formula  system  theory  remark  N-N distance in the transition state (breaking bond) [Å]  magnitude of the transition state's imaginary frequency (rigid slab) [cm-1]  net Bader charge on the adsorbate in the transition state [e]  zero-point correction to the forward barrier [eV]
the reaction N2H4* → 2 NH2* on Mo(110) precovered with 5.3 Cl per nm²  1.12 nm² cell  rev-vdW-DF2  the layer rearranges into a higher form than its reference, and a lower one may exist  1.80  545  -0.16  -0.11